Calculated properties

PBEsol ΔSCF on HSE06 geometries predicts that a Si atom (bonded to 3 C at 1.90 to 1.96 Å and 1 Si at 2.49 Å; 1.9 Å from the defect's centre; 6.4 Å into the 4H-SiC from the interface at the C face (000-1) of 4H-SiC) at a C vacancy (charge -2; 6.4 Å into the 4H-SiC from the interface at the Si face (0001) of 4H-SiC) in a stack of 4H-SiC with SiO2 films on its polar faces (remark: atoms' shifts narrowly missed their lab check; one small model of the interface; the frozen core made Si's shifts 12% too large in test molecules) has a Si 2p binding energy shift with respect to the same atom without the defect of -1.60 eV, an initial-state component of the Si 2p CLS vs. the same atom in the defect-free cell of -1.24 eV and a Si 2p ΔBE, final-state part (with defect minus without, same atom) of -0.36 eV.

HSE06 ΔSCF gives a Si atom (bonded to 1 H at 1.59 Å and 3 Si at 2.34 Å; bonded to the added H; 9.0 Å into the Si from the interface) at interstitial H (charge +1; 7.8 Å into the Si from the interface) in a stack of SiO2 on (110)-oriented Si (remark: atoms' shifts narrowly missed their lab check; one small model of the interface; the frozen core made Si's shifts 12% too large in test molecules) a silicon 2p core-electron binding energy relative to its average inside the Si with the defect absent of 1.13 eV.